Simulation summary

Calculations on tetragonal RbIO₄ [No. 141] with G0W0 with spin-orbit coupling yield a computed VBM–CBM gap of 6.6 eV. Calculations on PbHgO2 [C2/c] (no spin) with r²SCAN yield a ρ of 9.72 g cm⁻³ and a cohesive energy per atom of 3.04 eV per atom. With HSE, we obtain for tetragonal TeO₂ [No. 114] a ΔEf of -0.9 eV per atom. In the lab, TeO2 (P41212) shows a formation enthalpy of -77.58 kcal/mol (291 K). With GGA-PBE, we obtain for cubic Nb₃Au [No. 223] a total magnetic moment per atom of 0.0 μB per atom. With r²SCAN, we obtain for hexagonal Ni₃ZnB₂ [No. 180] a ρ of 7.64 g cm⁻³, a ΔE vs. competing phases of 44 meV per atom, a cohesive energy per atom of 4.88 eV per atom and a density of states at the Fermi energy of 0.23 per eV per atom. With r²SCAN, we obtain for MgB2O4 [I-4] a volume per atom of 8 Å³ per atom. Calculations on tetragonal VOF₂ [No. 80] with r²SCAN+U yield a volume per atom of 18 Å³ per atom. Calculations on tetragonal Sr₂MnO₃F [No. 129] with r²SCAN+rVV10 yield a computed VBM–CBM gap of 1.0 eV. Calculations on monoclinic LaC₄ [No. 12] with r²SCAN yield a ΔEf of -0.2 eV per atom. With r²SCAN0, we obtain for tetragonal K₃BF₆ [No. 87] a total magnetic moment per atom of 0.0 μB per atom. Calculations on rhombohedral Tl₂BrCl [No. 166] with r²SCAN yield a total magnetic moment per atom of 0.0 μB per atom. With GGA-PBE, we obtain for Li2HfIr4Al [I41/amd] a total magnetic moment per atom of 0.0 μB per atom.